DFT results

TiNbO4 (space group P-4m2), at 6 GPa by DFT-PBEsol → net magnetic moment μ 0.15 μB/atom
Co3PdPt2 (space group P3m1), on the lattice of Co3PdNi2 by DFT-PBEsol → net magnetic moment μ 1.01 μB/atom